{"formula": "amorphous InGaZnO_x (In/Ga/Zn molar ratio 1/3/2)", "case": "Zn atom (neighbours O at 1.97, 1.98, 2.07 and 2.07 Å; nearest metal Zn at 3.04 Å; 2.32 Å from the defect) at an O vacancy (charge +1; the missing O was bonded to 1 In, 1 Ga and 2 Zn; nearest metals Ga at 1.6 Å, Zn at 1.9 Å, Zn at 2.3 Å, In at 2.7 Å and Ga at 3.5 Å)", "xc": "LAK on r2SCAN geometries", "remark": "not checked against measurements; a learned potential made the glass; the isotropic part lacks core polarization; this form is never the stable one in HSE06", "a_iso(⁶⁷Zn) [MHz]": -6.4, "smallest-magnitude principal value of the ⁶⁷Zn hyperfine tensor [MHz]": -5.7, "principal ⁶⁷Zn hyperfine coupling constant of intermediate magnitude [MHz]": -6.5, "largest-magnitude ⁶⁷Zn A-tensor principal component [MHz]": -7.1}
{"formula": "(100) HfF4", "case": "reaction Hf(Me2amd)* + F* + H(Me2amd)(g) → Hf(Me2amd)2* + HF(g) (Me2amd = N,N'-dimethylacetamidinate) at a top Hf atom (originally bonded to 6 F), surface unit cell of 1.52 nm²", "xc": "HSE06-D3(BJ)//r2SCAN+rVV10", "remark": "not checked against measurements; a state may be metastable", "ligand uptake energy (negative = exothermic) [eV]": 0.30}